{"compound": "ZrB2", "space_group": "P6/mmm", "system": "vacancy-assisted Rh migration, occupying the Zr lattice site, associated with a missing Zr atom", "method": "RPBE on r2SCAN geometries", "remark": "not checked against measurements; may not be converged with the cell's size", "vacancy–solute binding energy, positive for attraction [eV]": 0.41}